Calculated properties

compound, symmetry, theory, result
Na5HCl2F2, "C2/m, #12", SevenNet-0+D3(BJ) (machine-learned potential), bulk modulus 28 GPa
Ni2Cu7, "P-62m, #189", optB88-vdW, density of states within about 0.4 eV of the Fermi level 0.664 states/eV per atom